Calculated properties

Within r2SCAN with HSE06 band edges, the amorphous zirconia/crystalline OsRu interface (remark: a learned potential made the glass; doubtful) is found to have a p-type SBH of 3.363 eV.

Within r2SCAN with HSE06 band edges, the amorphous hafnium oxide/crystalline Mo3Ag interface, with 7 O/nm² at the interface (remark: a learned potential made the glass; doubtful) is found to have a p-type SBH of 3.273 eV.

Within r2SCAN with HSE06 band edges, Ti3V on amorphous HfO2 (remark: a learned potential made the glass; doubtful) is found to have a p-type SBH of 4.267 eV.

the amorphous hafnium oxide/crystalline Ta3Be interface was studied in r2SCAN with HSE06 band edges (remark: a learned potential made the glass; doubtful), where its p-type SBH equals 4.227 eV.

Within r2SCAN with HSE06 band edges, the amorphous zirconia/Ba3Pt interface (remark: a learned potential made the glass; doubtful) is found to have a p-type SBH of 4.371 eV.

Within r2SCAN with hybrid band edges, amorphous Ge0.9Al0.1O1.95 deposited on gallium nitride (remark: a learned potential made the glass) is found to have a hole tunneling barrier of 2.392 eV.

Pd on amorphous Al2O3 was studied in r2SCAN with HSE06 band edges (remark: a learned potential made the glass; doubtful), where its p-type SBH equals 3.336 eV.

Within r2SCAN+rVV10 with HSE06 band edges, 1L-BiOBr/platinum(111) (remark: this method failed a lab check: a barrier's change between two contacts, against spectra) is found to have a p-type SBH of 2.952 eV.